DFT results

Calculations on a Mo substitutional on Cr in CuAl2-type BCr2 (1 in 16) with DFT-LDA yield a density of states within about 0.4 eV of the Fermi level of 0.832 states/eV per atom.

With LDA (VWN), we obtain for HoIS (space group Pmmn, #59) a net moment of 1.3 μB/atom.

With DFT-LDA, we obtain for CdPb4Sn2Te8Zn (space group I4/mmm, #139) (remark: doubtful: it includes the strain energy of another functional's geometry) an energy of formation of -0.2 eV/atom.

With DFT (PBEsol), we obtain for a neutral Sb interstitial in In3Ga4Sb7 (space group P1) (28-atom cell, from the pure elements) (remark: doubtful) a defect formation energy of 2.5 eV.

With r2SCAN+D3(BJ), we obtain for a neutral S-site vacancy (site 3 of 4) in Nb2S8TaW (space group P-6m2, #187) (48-atom cell) a mean outward shift of the defect site's first shell of neighbours of 0.144 Å and a largest shift of a host atom of 0.392 Å.

Calculations on La2Si2O7 (space group P43212) with DFT (PBEsol) (remark: doubtful: two programs disagree under PBEsol) yield a mean electron mass of 2.00 m_e.

With MACE-MPA-0 (machine-learned potential), we obtain for neutral interstitial Li in MgSSe3Zn3 (space group P3m1, #156) (32-atom cell, from the pure elements) a defect formation energy of -0.5 eV.

Calculations on an AgGaTe3Zn(010) slab (space group Cm, #8) (10.8 Å film) with SCAN yield a computed smallest direct gap of 1.442 eV.

With r2SCAN+SOC, we obtain for a Rb substitutional on Ba in Ag2BaIn2Mg (space group C2/m, #12) (1 in 4) a density of states within about 0.4 eV of the Fermi level of 0.432 states/eV per atom.

Calculations on CInScTi2 (space group P2/m, #10) with r2SCAN-L yield a density of states within about 0.4 eV of the Fermi level of 0.699 states/eV per atom.

With DFT (r2SCAN), we obtain for Al5AsP2Sb2 (space group R3m, #160) an energy of formation of -0.5 eV/atom.

Calculations on the (110) surface of Zr6N5 (space group C2/m) (4.6 Å film) with HISS yield a work function of 3.4 eV.

With HSE03, we obtain for the (110) surface of Y3ScAg2 (space group P4/mmm) (10.0 Å film) a density of states within about 0.2 eV of the Fermi level of 0.876 states/eV per atom.

With DD-RSH-CAM, we obtain for AlGeO5Y (space group Pbam, #55) a computed widest gap near the Fermi level of 7.640 eV and a computed gap between filled and empty levels of 7.640 eV.

With r2SCAN+rVV10, we obtain for HfZrMoO6 (space group Cm) a computed band gap of 0.0 eV.

Calculations on a Be2GeP4Sn(100) slab (space group I-4, #82) (10.5 Å film) with DFT (PBEsol) (remark: doubtful: the cells may differ in a second way, such as a distortion that only some of them made, so their differences needn't come from the stated change) yield a computed smallest direct gap of 0.824 eV.

With hybrid DFT (HSE06), we obtain for SrS3 (space group Aea2) (remark: doubtful: it includes the strain energy of another functional's geometry) an energy of formation of -1.1 eV/atom.

Calculations on a BaGa2Si2(110) slab (space group Cmcm, #63) (11.9 Å film) with hybrid DFT (HSE06) (remark: doubtful) yield a density of states within about 0.2 eV of the Fermi level of 0.219 states/eV per atom.

Calculations on GeIrMgRu (space group F-43m, #216) with optB88-vdW yield a density of states within about 0.4 eV of the Fermi level of 0.435 states/eV per atom.

With DFT (r2SCAN), we obtain for a Mn substitutional on Fe in CoFeScSi2 (space group I-4m2, #119) (1 in 5) a substitution energy of -0.1 eV.

Calculations on InGaAl2B2Sb6 (space group P1) with SevenNet-0 (machine-learned potential) yield a longitudinal speed of sound in a polycrystal of 3.721 km/s, a transverse speed of sound in a polycrystal of 1.667 km/s and an elastic Debye temperature of 188.7 K.

Calculations on BiO4Sb (space group I41/a, #88) with DFT (r2SCAN) yield a density of 8.019 g/cm³, a mean distance to the nearest neighbour of 1.986 Å, a lattice constant a of 5.334 Å, a lattice constant c of 11.49 Å and a mean distance from Sb to its 4 nearest neighbours of 1.900 Å.

Calculations on Al5RhRu4 (space group P4/mmm, #123) with DFT (PBEsol) yield an energy of formation of -0.7 eV/atom.

With PET-OMAD-S (machine-learned potential), we obtain for a neutral Si-site vacancy (site 2 of 3) in CoSi4 (space group P3121, #152) (30-atom cell, Si-rich) a defect formation energy of 2.1 eV.

With PET-OMat-S (machine-learned potential), we obtain for AsGa8NP4Sb2 (space group Cm, #8) a longitudinal speed of sound in a polycrystal of 4.701 km/s, a transverse speed of sound in a polycrystal of 2.590 km/s and an elastic Debye temperature of 306.9 K.

Calculations on a Cl substitutional on S in Pb4SSe4Sn (space group R3m, #160) (1 in 4) with DFT-LDA yield a substitution energy of -0.3 eV.

With DFT (r2SCAN), we obtain for GeHfNi (space group F-43m, #216) a lattice constant a of 5.819 Å.

With r2SCAN+D3(BJ), we obtain for a neutral W vacancy in WVS3Se (space group Imm2) (24-atom cell) a density of states within about 0.4 eV of the Fermi level of 0.240 states/eV per atom, a spin polarisation near the Fermi level of -14.95 %, a net spin moment of the cell of 3.989 μB and a largest spin moment on one atom of 1.024 μB.

With hybrid DFT (HSE06), we obtain for a neutral Na vacancy in NaC2O2 (space group P21/c) (40-atom cell) a computed widest gap near the Fermi level of 3.508 eV, a computed gap between filled and empty levels of 0.052 eV, a net spin moment of the cell of 1 μB and a largest spin moment on one atom of 0.090 μB.

Calculations on P6Sc5Y (space group C2/m, #12) with DFT (r2SCAN) yield a shortest distance between two atoms of 2.633 Å.

With DFT (r2SCAN), we obtain for a neutral C self-interstitial in C4GaTi8 (space group I4/m, #87) (26-atom cell) a density of states within about 0.4 eV of the Fermi level of 0.502 states/eV per atom.

With DFT (r2SCAN), we obtain for In2La2LiMg2Pt (space group P1, #1) a volume of 24 Å³/atom.